Computed values

DFT (PBE) run on HfPdBi [I4mm, No. 107], (110) surface, 9.6 Å thick finished: work function = 4.0 eV
PBE+U run on Rb3AgCr2O8 [P-3m1, No. 164] (remark: doubtful) finished: hole mass (harmonic mean over directions) = 6.347 m_e